{"formula": "LaRu₂GeSi", "sg": "I4mm", "xc": "PET-MAD-S 1.6 (machine-learned potential)", "lowest optical phonon at the zone centre (negative if imaginary) [cm⁻¹]": 91.59}